Simulation summary

Al6Fe [Cmcm], substitutional Zr on the Al site (Zr_Al) (site 2 of 3), 1-in-24 replacement / r²SCAN (remark: doubtful: the result may have an error that comes from the set-up or the analysis) / mean dopant-site bond length (CN = 11): 2.841 Å
MoWV2Te8 [P3m1], neutral Te-site vacancy (v_Te) (site 7 of 8), simulation box of 48 atoms / SCAN+rVV10 (remark: doubtful: the moment doesn't fit the electron count, so bands are partly filled on this k-mesh) / net spin magnetization integrated over the cell: 7.546 μB / largest local magnetic moment (spin contribution): 1.715 μB
ScPdCu [Cmcm] / r²SCAN+D3(BJ)-ATM / cell volume per atom: 16.1 Å³/atom
In6La [P4/nbm] / MACE-MPA-0 (machine-learned potential) / E_f: -0.22 eV atom⁻¹
SnAsSe3 [P63mc] / r²SCAN+D3(BJ) / unit cell dimension a: 3.853 Å / unit-cell parameter c: 19.00 Å / ρ_calc: 5.855 g/cc / mean nearest-neighbor separation: 2.703 Å / mean layer spacing: 9.499 Å
NaCsPH(11-20) [P3m1], t_film = 10.2 Å / HSE / separation of the film's two opposite outermost atomic planes: 8.378 Å / min. internuclear distance: 1.438 Å
ZrS2 (zirconium disulphide) [P63mc], substitutional Hf on the Zr site (Hf_Zr), 1-in-8 replacement / GGA-PBEsol (remark: doubtful: it includes the strain energy of another functional's geometry) / substitution energy: -0.17 eV
Sn2AgScSe4 [P2/m], neutral Sc-on-Sn antisite defect (Sc_Sn) (site 2 of 2), 32-atom supercell, elemental reference states / SevenNet-0 (machine-learned potential) / formation energy: -2.98 eV